MgZn3SnO6 [R3m, no. 160] by SevenNet-l3i5 (machine-learned potential) -> minimum optical phonon frequency ω_min at the Γ point (imaginary modes negative) 59.93 1/cm
Mg2ZnO3 [P-3m1, no. 164], (0001) plane strained biaxially by -1.6% by DFT (PBEsol) -> minimum optical phonon frequency ω_min at the Γ point (imaginary modes negative) 141.7 1/cm, direction-averaged optical dielectric constant 3.675, orientationally averaged refractive index in the long-wavelength limit 1.917, birefringence Δn (ne − no) -0.005
In2Ga2Se3Te [P3m1] by MACE-MPA-0+D3(BJ) (machine-learned potential) -> minimum optical phonon frequency ω_min at the Γ point (imaginary modes negative) 21.18 1/cm
Zn2AsBr [P3m1, no. 156] by DFT-LDA -> minimum optical phonon frequency ω_min at the Γ point (imaginary modes negative) 32.18 1/cm
ordered PdSe0.75S1.25 [R3, no. 146] by PET-OMat-S (machine-learned potential) -> minimum optical phonon frequency ω_min at the Γ point (imaginary modes negative) 68.36 1/cm
ordered TaSi0.5Ge0.5 [Pmmm, no. 47] by MACE-MPA-0 (machine-learned potential) -> minimum optical phonon frequency ω_min at the Γ point (imaginary modes negative) -81.05 1/cm
GaNbO4 [I-4m2] by MACE-MPA-0 (machine-learned potential) -> minimum optical phonon frequency ω_min at the Γ point (imaginary modes negative) 110.5 1/cm
MoSi2-type Au2Al, under 16 GPa pressure by r2SCAN meta-GGA -> minimum optical phonon frequency ω_min at the Γ point (imaginary modes negative) 112.1 1/cm